Compound	System	Functional	Remark	Log10 of the desorption rate constant in s⁻¹ (200 °C)	Log10 of the desorption rate constant in s⁻¹ (300 °C)	Log10 of the desorption rate constant in s⁻¹ (400 °C)
Hhfac adsorbed on Al/Cu-terminated θ-CuAl2(101)	Hhfac: hexafluoroacetylacetone (enol)	detailed balance with unit sticking on rev-vdW-DF2	this method missed its lab check on binding energies	-0.9	2.4	4.7
Al(N(CH3)2)2Cl adsorbed on Al-terminated Ni2Al3(10-11)	-	detailed balance with unit sticking on RPBE//rev-vdW-DF2	the same calculation in rev-vdW-DF2 missed its lab check on binding energies	0.6	4.0	6.3
CO adsorbed on Al/Cu-terminated η2-CuAl (001) (b < c < a axis convention)	-	detailed balance with unit sticking on rev-vdW-DF2	this method missed its lab check on binding energies	7.7	8.9	9.8
Ni(Me-amd)2 adsorbed on Ni/Si-terminated NiSi(010) (axes b < a < c)	Me-amd: N,N'-dimethylacetamidinate	detailed balance with unit sticking on optB88-vdW//rev-vdW-DF2	the same calculation in rev-vdW-DF2 missed its lab check on binding energies; the surface itself rearranges; some starts fell apart, so it may be short-lived	-28.9	-20.1	-13.9